{"formula": "P42/nmc-phase Hf0.5Zr0.5O2 whose cation sites are 18.8% Pr and whose O sites are 4.69% vacant, the vacancies compensating the dopant", "case": "zero external stress, random alloy modelled by one Hf13Zr13Pr6O61 SQS", "xc": "r2SCAN+rVV10", "remark": "the tetragonal cell is distorted, and is tetragonal only on average; the cell is held, and may deform if free; nearer to cubic than to tetragonal", "average Z*_Born(Pr) [e]": 4.15, "average Z*_Born(Hf) [e]": 5.26, "average Z*_Born(Zr) [e]": 5.35, "average Z*_Born(O) [e]": -2.67}